Calculated properties

| Compound | Case | Method | Remark | Calculated energy gap (counting any defect levels) [eV] |
|---|---|---|---|---|
| La-doped antipolar orthorhombic Pbca Hf$_{0.75}$Zr$_{0.25}$O$_{2}$ with 6.25% La on the cation sites and 1.56% charge-compensating O vacancies on the O sites | zero pressure, one Hf$_{23}$Zr$_{7}$La$_{2}$O$_{63}$ SQS | HSE06 on r2SCAN+rVV10 geometries | not checked against measurements | 5.2 |
| h-BN-like Zn$_{0.67}$Mg$_{0.33}$O with 8.33% Ga and 4.17% compensating vacancies on the cation sublattice, constrained to be planar | zero pressure, one Zn$_{26}$Mg$_{16}$Ga$_{4}$O$_{48}$ SQS | r2SCAN meta-GGA | the same calculation in HSE06 missed its lab check | 2.0 |